r2SCAN meta-GGA run on CrCuSrS3 in Cmcm, no. 63, T = 300 K finished: phononic part of the thermal conductivity = 3.8 W/m-K, kL (no isotope scattering) = 3.8 W/m-K, lattice thermal conductivity at a grain size of 100 nm = 2.8 W/m-K, lattice thermal diffusivity = 1.9 mm²/s, volumetric heat capacity at constant volume = 2.04 MJ/(m³ K), anharmonic linewidth/frequency (heat-capacity-weighted, %) = 2.1
r2SCAN meta-GGA run on monoclinic GaAlO3 in C2/m finished: rms displacement of O along one axis at 0 K = 5.0 pm, rms displacement of O along one axis at 300 K = 6.8 pm, rms displacement of Al along one axis at 0 K = 4.3 pm, rms displacement of Al along one axis at 300 K = 6.1 pm, rms displacement of Ga along one axis at 0 K = 3.5 pm, rms displacement of Ga along one axis at 300 K = 6.0 pm
r2SCAN meta-GGA run on zinc rhodium oxide spinel finished: mean polar LO phonon energy = 62 meV
r2SCAN+U run on AlGaCoO4 in P4_122, no. 91 finished: root-mean-square displacement of cobalt along the c axis at 298 K = 0.065 angstrom, root-mean-square displacement of cobalt perpendicular to the c axis at 298 K = 0.065 angstrom, root-mean-square displacement of gallium along the c axis at 298 K = 0.061 angstrom, root-mean-square displacement of gallium perpendicular to the c axis at 298 K = 0.060 angstrom, root-mean-square displacement of aluminum along the c axis at 298 K = 0.060 angstrom, root-mean-square displacement of aluminum perpendicular to the c axis at 298 K = 0.060 angstrom
r2SCAN+U+rVV10 run on α-MnC2O4·2H2O (remark: without LO-TO splitting) finished: highest Γ-point phonon frequency = 3507 cm⁻¹
r2SCAN meta-GGA run on Ca3SeO6 in R-3, no. 148 finished: mean on-site interatomic force constant (IFC) for Ca = 158 N/m, mean on-site interatomic force constant (IFC) for Se = 621 N/m, mean on-site interatomic force constant (IFC) for O = 205 N/m
r2SCAN meta-GGA run on ScBiCa2O6 in P2_1/c, no. 14, T = 600 K finished: cubic force at classical thermal amplitudes (% of harmonic) = 23, four-phonon percentage of the total scattering rate of heat-carrying phonons = 18, percentage of lattice thermal conductivity from wave-like tunnelling = 31
r2SCAN + SOC run on Ca4BiNTe in Cmcm (remark: The undoped crystal's own electrons and holes change the coefficient by 10 μV/K or more up to 10¹⁸ per cm³ at 900 K, and the second set's often at heavier doping and lower temperature too. Those values hang on the gap, and on giving electrons and holes the same relaxation time. r2SCAN usually makes a gap too narrow. HSE06 gives these bands a gap of 0.87 eV) finished: thermopower S (undoped, T = 300 K) = 58 μV K⁻¹, thermopower S (undoped, T = 600 K) = -5 μV K⁻¹, thermopower S (undoped, T = 900 K) = -16 μV K⁻¹
r2SCAN meta-GGA run on ilmenite-type lithium metaarsenate, T = 300 K finished: median velocity of phonons carrying heat along the best-conducting direction = 3.9 km s⁻¹, κ-weighted median phonon lifetime for transport along the most conductive direction = 11 ps
r2SCAN + SOC run on SnZrCa2O6 in R3, no. 146, free carriers (electrons) finished: 300 K Seebeck coefficient when doped to 1e+18 carriers per cubic centimeter = -556 μV K⁻¹, 300 K Seebeck coefficient when doped to 1e+19 carriers per cubic centimeter = -359 μV K⁻¹, 300 K Seebeck coefficient when doped to 1e+20 carriers per cubic centimeter = -174 μV K⁻¹, 300 K Seebeck coefficient when doped to 1e+21 carriers per cubic centimeter = -55 μV K⁻¹
r2SCAN + SOC run on Ir3ScB4 in P6_3/m, no. 176 (remark: The undoped crystal's own electrons and holes change the coefficient by 10 μV/K or more up to 10²¹ per cm³ at 300 K, up to 10²¹ at 600 K and up to 10²¹ at 900 K, and the second set's often at heavier doping and lower temperature too. Those values hang on the overlap, and on giving electrons and holes the same relaxation time. r2SCAN can close a real gap. HSE06 gives these bands no gap) finished: thermopower S (undoped, T = 300 K) = 27 μV K⁻¹, thermopower S (undoped, T = 600 K) = 26 μV K⁻¹, thermopower S (undoped, T = 900 K) = 13 μV K⁻¹
r2SCAN + SOC run on tetragonal silver(II) oxide, free carriers (electrons) (remark: The undoped crystal's own electrons and holes change the coefficient by 10 μV/K or more up to 10¹⁹ per cm³ at 300 K, up to 10²⁰ at 600 K and up to 10²¹ at 900 K, and the second set's often at heavier doping and lower temperature too. Those values hang on the gap, and on giving electrons and holes the same relaxation time. r2SCAN usually makes a gap too narrow. HSE06 gives these bands a gap of 0.89 eV) finished: 300 K Seebeck coefficient when doped to 1e+18 carriers per cubic centimeter = -243 μV K⁻¹, 300 K Seebeck coefficient when doped to 1e+19 carriers per cubic centimeter = -431 μV K⁻¹, 300 K Seebeck coefficient when doped to 1e+20 carriers per cubic centimeter = -264 μV K⁻¹, 300 K Seebeck coefficient when doped to 1e+21 carriers per cubic centimeter = -77 μV K⁻¹
r2SCAN and r2SCAN+rVV10 run on CuPSe4 in C2/c, no. 15 finished: static k value = 11.4
r2SCAN meta-GGA run on Al4Gd4O11 in P1, no. 1 finished: Ps = 1.2 μC cm⁻², switching energy barrier ΔE (upper limit) = 48.4 meV per atom, upper bound on the polar well depth = 48.4 meV per atom, upper limit of the intrinsic coercive field = 1964 MV/cm, E_nonpolar − E_polar = 48.4 meV per atom
r2SCAN+U run on orthorhombic samarium chromite, T = 300 K finished: wavenumber below which vibrational modes carry 50% of the heat current = 63 cm⁻¹, wavenumber below which vibrational modes carry 90% of the heat current = 223 cm⁻¹
HSE06 + SOC run on FeB-type hafnium monosilicide finished: intrinsic electron or hole concentration at 300 K = 4e+20 per cm³, intrinsic electron or hole concentration at 600 K = 4.7e+20 per cm³, intrinsic electron or hole concentration at 900 K = 5.8e+20 per cm³
r2SCAN+rVV10 run on Gd2BaTe4 in Pnma, no. 62, T = 300 K finished: cubic force at classical thermal amplitudes (% of harmonic) = 20, four-phonon percentage of the total scattering rate of heat-carrying phonons = 7, percentage of lattice thermal conductivity from wave-like tunnelling = 11
r2SCAN meta-GGA run on Cu9SbAs2S12 in I-42m, no. 121, T = 300 K finished: cubic force at classical thermal amplitudes (% of harmonic) = 24, four-phonon percentage of the total scattering rate of heat-carrying phonons = 15
r2SCAN meta-GGA run on La2ReO5 in I4/m, at 600 K finished: cubic force at classical thermal amplitudes (% of harmonic) = 21, four-phonon percentage of the total scattering rate of heat-carrying phonons = 9, percentage of lattice thermal conductivity from wave-like tunnelling = 18
HSE06 + SOC run on antimony trisulfide (Sb2S3) in R-3m, no. 166 finished: ratio of electrical conductivity to relaxation time at 600 K without doping = 0.0051 ×10¹⁸ per Ω m s, ratio of electrical conductivity to relaxation time at 900 K without doping = 0.10 ×10¹⁸ per Ω m s
r2SCAN meta-GGA run on L10 NiFe, T = 300 K (remark: metallic, and in good metals electrons carry most of the heat; the lattice part leaves out scattering by electrons, so may be too high) finished: electronic thermal conductivity at 300 K from the Wiedemann–Franz law (PBEsol) = 270 W/m-K, phononic part of the thermal conductivity = 39 W/m-K, kL (no isotope scattering) = 44 W/m-K, lattice thermal conductivity at a grain size of 100 nm = 30 W/m-K, lattice thermal diffusivity = 11 mm²/s, volumetric heat capacity at constant volume = 3.40 MJ/(m³ K), anharmonic linewidth/frequency (heat-capacity-weighted, %) = 0.58
r2SCAN meta-GGA run on SnPtSe in P2_13, no. 198 finished: centre of the most intense infrared absorption band = 161 cm⁻¹, IR intensity of the most intense mode = 299 km/mol, total IR intensity = 648 km/mol, highest polar longitudinal optical phonon frequency = 207 cm⁻¹
r2SCAN+U run on ScNiF6 in R-3, no. 148, T = 300 K finished: ω at 50% κph accumulation (100 nm grains) = 86 cm⁻¹, ω at 90% κph accumulation (100 nm grains) = 340 cm⁻¹
r2SCAN+U run on SrZnNiP2O8 in P-1, no. 2, T = 300 K finished: lattice contribution to the thermal conductivity parallel to a = 3.3 W/m-K, lattice thermal conductivity along [010] = 2.5 W/m-K, lattice thermal conductivity along the c axis = 2.6 W/m-K